Calculated properties

half-Heusler VRuSb, Mn dopant on a Ru site, 1 in every 8 substituted; DFT (LDA) (remark: doubtful: the moment doesn't fit the electron count, so bands are partly filled on this k-mesh); net spin moment of the cell: 0.842 μB; largest spin moment on one atom: 0.989 μB
BaSrPdGa (R3m), (11-20) surface, 4.4 Å film; MVS; density of states within about 0.2 eV of the Fermi level: 0.814 states/eV per atom
Au4Ag3 (#71), (010) facet, 10.2 Å thick layer; DFT-PBEsol; density of states within about 0.2 eV of the Fermi level: 0.280 states/eV per atom
In3Ga3AlAs7 (#8), Zn dopant on a Ga site (site 2 of 3), 1 in every 9 substituted; DFT-HSE06 (remark: doubtful: it includes the strain energy of another functional's geometry); substitution energy: 1.00 eV
hexagonal YSi2, Mg dopant on an Y site, 1 in every 8 substituted; DFT-HSE06; density of states within about 0.4 eV of the Fermi level: 0.444 states/eV per atom
LaYMo2N6 (#6); PET-OMAD-S (machine-learned potential); volume: 15.9 Å³/atom
Ta5Nb4 (Fmmm); optB88-vdW; density of states within about 0.4 eV of the Fermi level: 1.379 states/eV per atom
YNiP2 (#119); DFT (LDA); calculated band gap: 0.00 eV
Mg4HfAg5 (#123); DFT-r2SCAN; lattice constant a: 3.212 Å; lattice constant c: 17.70 Å; density: 7.410 g/cm³; mean distance to the nearest neighbour: 2.868 Å; shortest distance between two atoms: 2.854 Å
NiAg2Al4 (I4mm), (100) surface, 5.7 Å film; HSEsol; calculated band gap: 0.00 eV
Y5SnTe4 (I4/m), neutral H interstitial, 30-atom cell, from the pure elements; DFT-r2SCAN; defect formation energy: 0.25 eV
VSe2, neutral V vacancy in a sheet, 36-atom cell; DFT-PBEsol; height between the outermost atoms: 3.282 Å; mean outward shift of the defect site's first shell of neighbours: -0.285 Å; largest shift of a host atom: 0.424 Å